{"formula": "Ra2AgScO4", "sg": "P4/mmm", "xc": "DFT (r2SCAN)", "density ρ [g/cm3]": 7.51, "formation energy ΔEcp relative to the most competing phases [meV atom⁻¹]": -34, "E_coh [eV atom⁻¹]": 5.26}
{"formula": "IrZnIn", "sg": "P42/mmc", "xc": "DFT (r2SCAN)", "density ρ [g/cm3]": 10.75, "E_coh [eV atom⁻¹]": 3.96, "DOS at the Fermi level [per eV per atom]": 0.278}